DFT results

amorphous mixed oxide of indium, gallium and zinc in the atomic proportions 5:1:6, O atom (bonded to 1 In and 2 Zn; 3.06 Å from the defect) at an O vacancy with one H 2.7 Å away (charge -1; as H on metal; the missing O was bonded to 1 In, 1 Ga and 1 Zn; the metals nearest to the vacant site are Ga at 1.6 Å, Zn at 1.7 Å, In at 2.3 Å, Zn at 3.2 Å and Zn at 3.7 Å)
functional: LAK on r2SCAN geometries
remark: such values missed their lab check; a learned potential made the glass; it may ionize in a larger cell; metals trap two of the electrons, and in HSE06 such forms are almost never as stable as charge +1
¹⁷O quadrupolar coupling constant C_Q: -2.47 MHz

amorphous oxide of In and Ga in the atomic ratio 1:5, O atom (bonded to 3 Ga at 1.86 to 2.03 Å), non-defective cell, melt-quench realization 8
functional: r²SCAN
remark: such values missed their lab check; a learned potential made the glass
¹⁷O quadrupolar coupling constant C_Q: 4.44 MHz
quadrupolar asymmetry parameter ηQ: 0.88

amorphous oxide of Ga and Zn in the atomic ratio 1:2, O atom (bonded to 1 Ga and 3 Zn; 2.61 Å from the defect) at interstitial H (charge +1; as a hydroxyl; nearest metals Ga at 2.4 Å, Zn at 2.5 Å, Zn at 2.5 Å, Zn at 2.7 Å and Zn at 2.7 Å)
functional: r²SCAN
remark: such values missed their lab check; a learned potential made the glass; includes a lasting rearrangement of the glass
¹⁷O quadrupolar coupling constant C_Q: 2.43 MHz
quadrupolar asymmetry parameter ηQ: 0.45

amorphous oxide of Ga and Zn in the atomic ratio 1:5, O atom (bonded to 4 Zn; 2.38 Å from the defect) at interstitial H (charge -1; as a hydroxyl; nearest metals Zn at 2.2 Å, Zn at 2.4 Å, Zn at 2.4 Å, Zn at 2.4 Å and Zn at 2.8 Å)
functional: r²SCAN
remark: such values missed their lab check; a learned potential made the glass; it may ionize in a larger cell; metals trap two of the electrons, and in HSE06 such forms are almost never as stable as charge +1; includes a lasting rearrangement of the glass; the sign means little, as η is near 1
¹⁷O quadrupolar coupling constant C_Q: -1.29 MHz
quadrupolar asymmetry parameter ηQ: 0.91

amorphous In-Ga-Zn oxide (In:Ga:Zn = 1:4:1), O atom (bonded to 1 In, 1 Ga and 1 Zn; 3.23 Å from the defect) at interstitial H (charge -1; as H on metal; nearest metals Ga at 1.6 Å, Ga at 1.6 Å, Ga at 2.5 Å, Ga at 3.1 Å and Ga at 3.3 Å)
functional: LAK on r2SCAN geometries
remark: such values missed their lab check; a learned potential made the glass; usually not the lowest form at this charge; includes a lasting rearrangement of the glass; the sign means little, as η is near 1
¹⁷O quadrupolar coupling constant C_Q: 3.79 MHz

amorphous mixed oxide of indium, gallium and zinc in the atomic proportions 1:1:4, O atom (bonded to 1 Ga and 2 Zn; to 1 Ga and 3 Zn without the defect; 2.65 Å from the defect) at an O vacancy with one H 3.8 Å away (charge -1; as H on metal; the missing O was bonded to 1 In, 1 Ga and 2 Zn; the metals nearest to the vacant site are Zn at 1.6 Å, In at 1.6 Å, Zn at 2.1 Å, Zn at 2.4 Å and Ga at 2.9 Å)
functional: HSE06 on r2SCAN geometries
remark: such values missed their lab check; a learned potential made the glass; it may ionize in a larger cell; metals trap two of the electrons, and in HSE06 such forms are almost never as stable as charge +1
¹⁷O quadrupolar coupling constant C_Q: -2.81 MHz

amorphous oxide of Ga and Zn in the atomic ratio 5:1, O atom (bonded to 1 Ga and 2 Zn; 3.56 Å from the defect) at interstitial H (charge +1; as a hydroxyl; nearest metals Ga at 2.3 Å, Zn at 2.3 Å, Ga at 2.6 Å, Ga at 2.7 Å and Ga at 2.8 Å)
functional: LAK on r2SCAN geometries
remark: such values missed their lab check; a learned potential made the glass; includes a lasting rearrangement of the glass
¹⁷O quadrupolar coupling constant C_Q: 4.40 MHz

amorphous Ga₂O₃, O atom (neighbours Ga at 1.77 Å (which has 4 O), Ga at 1.83 Å (4 O), Ga at 2.19 Å (6 O); 3.29 Å from the defect) at an O vacancy holding one H (charge +1; as H on metal; the missing O was bonded to 3 Ga; nearest metals Ga at 1.7 Å, Ga at 1.9 Å, Ga at 2.8 Å, Ga at 2.9 Å and Ga at 3.2 Å)
functional: HSE06 on r2SCAN geometries
remark: such values missed their lab check; a learned potential made the glass
¹⁷O quadrupolar coupling constant C_Q: 5.52 MHz
quadrupolar asymmetry parameter ηQ: 0.79

amorphous In-Ga oxide (In:Ga = 1:1), O atom (bonded to 3 Ga; 2.92 Å from the defect) at an O vacancy holding one H (charge +1; as H on metal; the missing O was bonded to 3 Ga; nearest metals Ga at 1.7 Å, Ga at 2.0 Å, Ga at 2.3 Å, Ga at 3.3 Å and In at 3.5 Å)
functional: LAK on r2SCAN geometries
remark: such values missed their lab check; a learned potential made the glass
¹⁷O quadrupolar coupling constant C_Q: 5.96 MHz

amorphous oxide of In and Ga in the atomic ratio 1:2, O atom (bonded to 2 In and 1 Ga at 1.89 to 2.09 Å), non-defective cell, melt-quench realization 5
functional: r²SCAN
remark: such values missed their lab check; a learned potential made the glass
¹⁷O quadrupolar coupling constant C_Q: 5.77 MHz
quadrupolar asymmetry parameter ηQ: 0.44

amorphous In-Ga-Zn oxide (In:Ga:Zn = 2:1:2), O atom (bonded to 2 In and 2 Zn at 1.87 to 2.17 Å), defect-free, quenched sample 5
functional: r²SCAN
remark: such values missed their lab check; a learned potential made the glass
¹⁷O quadrupolar coupling constant C_Q: -2.24 MHz
quadrupolar asymmetry parameter ηQ: 0.44

amorphous mixed oxide of indium, gallium and zinc in the atomic proportions 1:3:6, O atom (bonded to 1 Ga and 3 Zn; 3.04 Å from the defect) at interstitial H (charge -1; as a hydroxyl; nearest metals Zn at 2.5 Å, Ga at 2.5 Å, Zn at 2.5 Å, Ga at 2.7 Å and Zn at 3.0 Å)
functional: LAK on r2SCAN geometries
remark: such values missed their lab check; a learned potential made the glass; metals trap two of the electrons, and in HSE06 such forms are almost never as stable as charge +1; includes a lasting rearrangement of the glass
¹⁷O quadrupolar coupling constant C_Q: -1.49 MHz